Compound, System, Method, Remark, Result
bare Ru(0001), "(cyclopentadienyl)tris(dimethylamido)hafnium adsorbed on a full inhibitor layer of benzenethiol (bound by PhSH → C6H5* + S* + ½ H2; 1.9 per nm²), less one molecule per cell,, 1.57 nm² cell", transition-state theory on r²SCAN+rVV10, not checked against measurements; with estimated vibrations, Arrhenius desorption activation energy of the intact molecule at 250 °C 2.28 eV; log10 of the prefactor of molecular desorption in s⁻¹ at 250 °C 23.9; log10 of the rate coefficient for molecular desorption in s⁻¹ at 150 °C -3.3; log10 of the rate coefficient for molecular desorption in s⁻¹ at 250 °C 1.9; log10 of the rate coefficient for molecular desorption in s⁻¹ at 350 °C 5.4
bare Mo(110) surface, "Si(NCO)4 adsorbed, 1.12 nm² supercell", transition-state theory on rev-vdW-DF2//r²SCAN+rVV10, this method missed its lab check on desorption, Arrhenius desorption activation energy of the intact molecule at 250 °C 4.79 eV; log10 of the rate coefficient for molecular desorption in s⁻¹ at 150 °C -32.8; log10 of the rate coefficient for molecular desorption in s⁻¹ at 250 °C -21.9; log10 of the rate coefficient for molecular desorption in s⁻¹ at 350 °C -14.5; log10 of the rate coefficient for molecular desorption in s⁻¹ at 450 °C -9.2
a-SiO2 with a surface OH coverage of 4.1 per nm², "tetrakis(tert-butoxo)hafnium adsorbed on a full inhibitor layer of butylphosphonic acid (bound by BuPO3H2 + OH* → PC4H10O3* + H2O; 3.4 per nm²), 1.45 nm² supercell", transition-state theory on ωB97M-V//r²SCAN+rVV10, not checked against measurements; crowded by its periodic images; one patch of a glass that a learned potential made; the slab has a lower form; with estimated vibrations, Arrhenius desorption activation energy of the intact molecule at 250 °C 0.96 eV; log10 of the rate coefficient for molecular desorption in s⁻¹ at 150 °C 9.4; log10 of the rate coefficient for molecular desorption in s⁻¹ at 250 °C 11.6; log10 of the rate coefficient for molecular desorption in s⁻¹ at 350 °C 13.1
a-Si3N4 surface bearing 4.3 NH2 groups and 4.3 NH groups per nm², "bis(cyclopentadienyl)dihydridomolybdenum adsorbed, 1.16 nm² supercell", transition-state theory on r²SCAN+rVV10, not checked against measurements; one patch of a glass that a learned potential made; the slab has a lower form, Arrhenius desorption activation energy of the intact molecule at 250 °C 0.76 eV; log10 of the prefactor of molecular desorption in s⁻¹ at 250 °C 17.2; log10 of the rate coefficient for molecular desorption in s⁻¹ at 150 °C 8.2; log10 of the rate coefficient for molecular desorption in s⁻¹ at 250 °C 9.9; log10 of the rate coefficient for molecular desorption in s⁻¹ at 350 °C 11.1; log10 of the rate coefficient for molecular desorption in s⁻¹ at 450 °C 11.9
clean (100) surface of TiN, "MoO2Cl2 adsorbed on a full inhibitor layer of 3-hexyne (bound by hexyne → C6H9* + ½ H2; 2.8 per nm²), 1.78 nm² supercell", transition-state theory on rev-vdW-DF2//r²SCAN+rVV10, not checked against measurements; its electronic state is in doubt; with estimated vibrations, Arrhenius desorption activation energy of the intact molecule at 400 °C 2.73 eV; log10 of the rate coefficient for molecular desorption in s⁻¹ at 250 °C -7.2; log10 of the rate coefficient for molecular desorption in s⁻¹ at 400 °C -1.3; log10 of the rate coefficient for molecular desorption in s⁻¹ at 550 °C 2.4
amorphous HfO2 with 6.7 OH per nm², "benzoic acid adsorbed, 1.19 nm² cell", transition-state theory on ωB97M-V//r²SCAN+rVV10, not checked against measurements; one patch of a glass that a learned potential made, Arrhenius desorption activation energy of the intact molecule at 250 °C 1.72 eV; log10 of the rate coefficient for molecular desorption in s⁻¹ at 150 °C -2.0; log10 of the rate coefficient for molecular desorption in s⁻¹ at 250 °C 2.0; log10 of the rate coefficient for molecular desorption in s⁻¹ at 350 °C 4.6; log10 of the rate coefficient for molecular desorption in s⁻¹ at 450 °C 6.5
amorphous Al2O3 with 7.2 OH per nm², "MoO2Cl2 adsorbed on a full inhibitor layer of HCOOH (bound by HCOOH + OH* → CHO2* + H2O; 4.5 per nm²), 1.11 nm² cell", transition-state theory on HSE06-D3(BJ)//r²SCAN+rVV10, not checked against measurements; one patch of a glass that a learned potential made; the slab has a lower form; with estimated vibrations, Arrhenius desorption activation energy of the intact molecule at 400 °C 1.07 eV; log10 of the rate coefficient for molecular desorption in s⁻¹ at 250 °C 7.5; log10 of the rate coefficient for molecular desorption in s⁻¹ at 400 °C 9.8; log10 of the rate coefficient for molecular desorption in s⁻¹ at 550 °C 11.3
amorphous TiO2 with 4.1 OH per nm², "bis(ethylcyclopentadienyl)ruthenium adsorbed on a full inhibitor layer of acetylacetone (enol) (bound by Hacac + OH* → C5H7O2* + H2O; 2.0 per nm²), 1.46 nm² cell", transition-state theory on HSE06-D3(BJ)//r²SCAN+rVV10, not checked against measurements; one patch of a glass that a learned potential made; with estimated vibrations, Arrhenius desorption activation energy of the intact molecule at 250 °C 1.17 eV; log10 of the rate coefficient for molecular desorption in s⁻¹ at 150 °C 4.3; log10 of the rate coefficient for molecular desorption in s⁻¹ at 250 °C 7.0; log10 of the rate coefficient for molecular desorption in s⁻¹ at 350 °C 8.8
bare Cu(111), "tetrakis(dimethylamido)titanium adsorbed, 0.88 nm² cell", transition-state theory on optB88-vdW//r²SCAN+rVV10, not checked against measurements; crowded by its periodic images, Arrhenius desorption activation energy of the intact molecule at 250 °C 1.10 eV; log10 of the rate coefficient for molecular desorption in s⁻¹ at 150 °C 8.5; log10 of the rate coefficient for molecular desorption in s⁻¹ at 250 °C 11.0; log10 of the rate coefficient for molecular desorption in s⁻¹ at 350 °C 12.7
bare W(110) surface, "Mo(C6H6)2 adsorbed on a full inhibitor layer of (dimethylamino)trimethylsilane (bound by SiMe3(NMe2) → SiC5H14N* + ½ H2; 2.0 per nm²), 1.48 nm² supercell", transition-state theory on optB88-vdW//r²SCAN+rVV10, "not checked against measurements; a structure isn't fully relaxed; it binds more strongly between the inhibitors; rates may be too high at low temperature; the adsorbed precursor has a lower state, perhaps behind a barrier; with estimated vibrations", Arrhenius desorption activation energy of the intact molecule at 250 °C 0.56 eV; log10 of the rate coefficient for molecular desorption in s⁻¹ at 150 °C 9.8; log10 of the rate coefficient for molecular desorption in s⁻¹ at 250 °C 11.1; log10 of the rate coefficient for molecular desorption in s⁻¹ at 350 °C 11.9
a-WO3 with 4.1 OH/nm² (W native oxide model), "(ethylcyclopentadienyl)(pyrrolyl)ruthenium adsorbed, 1.46 nm² supercell", transition-state theory on HSE06-D3(BJ)//r²SCAN+rVV10, not checked against measurements; one patch of a glass that a learned potential made, Arrhenius desorption activation energy of the intact molecule at 250 °C 1.46 eV; log10 of the rate coefficient for molecular desorption in s⁻¹ at 150 °C 1.3; log10 of the rate coefficient for molecular desorption in s⁻¹ at 250 °C 4.6; log10 of the rate coefficient for molecular desorption in s⁻¹ at 350 °C 6.9; log10 of the rate coefficient for molecular desorption in s⁻¹ at 450 °C 8.5
"hydroxylated ZrO2(-111) in the monoclinic phase, with 4.5 bridging OH/nm²", "H2O adsorbed on a full inhibitor layer of (dimethylamino)trimethylsilane (bound by SiMe3(NMe2) + H* → SiC3H9* + C2H7N; 3.0 per nm²), 1.33 nm² supercell", transition-state theory on HSE06-D3(BJ)//r²SCAN+rVV10, r2SCAN+rVV10 missed its lab check on layers' densities and losses, Arrhenius desorption activation energy of the intact molecule at 250 °C 0.65 eV; log10 of the rate coefficient for molecular desorption in s⁻¹ at 150 °C 8.9; log10 of the rate coefficient for molecular desorption in s⁻¹ at 250 °C 10.4; log10 of the rate coefficient for molecular desorption in s⁻¹ at 350 °C 11.4; log10 of the rate coefficient for molecular desorption in s⁻¹ at 450 °C 12.1
amorphous MoO3 with 4.1 OH per nm² (a model of molybdenum's native oxide), "MoCl5 adsorbed on a full inhibitor layer of aniline (bound by aniline + OH* → C6H6N* + H2O; 2.7 per nm²), less one molecule per cell,, 1.46 nm² cell", transition-state theory on r²SCAN+rVV10, not checked against measurements; one patch of a glass that a learned potential made; with estimated vibrations, Arrhenius desorption activation energy of the intact molecule at 400 °C 1.72 eV; log10 of the prefactor of molecular desorption in s⁻¹ at 400 °C 17.4; log10 of the rate coefficient for molecular desorption in s⁻¹ at 250 °C 0.7; log10 of the rate coefficient for molecular desorption in s⁻¹ at 400 °C 4.5; log10 of the rate coefficient for molecular desorption in s⁻¹ at 550 °C 6.8
adsorbate-free (010) face of NiSi (Miller indices referred to the Pnma cell with b shortest), "tricarbonyl(trimethylenemethane)ruthenium adsorbed on a full inhibitor layer of aniline (bound by aniline → C6H6N* + H*; 2.7 per nm²), 1.13 nm² supercell", transition-state theory on rev-vdW-DF2//r²SCAN+rVV10, not checked against measurements; the slab has a lower form; with estimated vibrations, Arrhenius desorption activation energy of the intact molecule at 250 °C 0.56 eV; log10 of the rate coefficient for molecular desorption in s⁻¹ at 150 °C 10.9; log10 of the rate coefficient for molecular desorption in s⁻¹ at 250 °C 12.2; log10 of the rate coefficient for molecular desorption in s⁻¹ at 350 °C 13.0
bare Pt(111) surface, "tricarbonyl(1,3-cyclohexadiene)ruthenium adsorbed, 1.07 nm² supercell", transition-state theory on r²SCAN+rVV10, its electronic state is in doubt; the adsorbed molecule has a nearly broken bond, Arrhenius desorption activation energy of the intact molecule at 250 °C 3.16 eV; log10 of the prefactor of molecular desorption in s⁻¹ at 250 °C 20.1; log10 of the rate coefficient for molecular desorption in s⁻¹ at 150 °C -17.5; log10 of the rate coefficient for molecular desorption in s⁻¹ at 250 °C -10.3; log10 of the rate coefficient for molecular desorption in s⁻¹ at 350 °C -5.5; log10 of the rate coefficient for molecular desorption in s⁻¹ at 450 °C -2.0
bare Co(0001), "(cyclopentadienyl)trimethoxohafnium adsorbed, 0.84 nm² cell", transition-state theory on rev-vdW-DF2//r²SCAN+rVV10, this method missed its lab check on desorption; crowded by its periodic images, Arrhenius desorption activation energy of the intact molecule at 250 °C 1.45 eV; log10 of the rate coefficient for molecular desorption in s⁻¹ at 150 °C 3.9; log10 of the rate coefficient for molecular desorption in s⁻¹ at 250 °C 7.3; log10 of the rate coefficient for molecular desorption in s⁻¹ at 350 °C 9.5; log10 of the rate coefficient for molecular desorption in s⁻¹ at 450 °C 11.1